According to PBEsol, the solute Ru on the (111) surface of Cu [Fm-3m] (Ru adatom at an hcp hollow site on the terrace, unreconstructed vicinal (557) surface, A-type steps, terrace width 12.4 Å, one Ru per 7.6 Å of step length) has a magnetic moment of Ru of 2.1 μB.